First-principles data

Formula, Space group, Theory, Average volume per atom [Å³ per atom]
monoclinic NaSbTeSe, "Cm, monoclinic", HSE06+D3, 27.5
orthorhombic SrB2O3F2, "Pmn2_1, orthorhombic", HSE06, 11.1
orthorhombic Na2SrCdSb2, "Pmc2_1, orthorhombic", r²SCAN, 29.6
tetragonal LiAlS2, "I-42d, tetragonal", r²SCAN, 19.8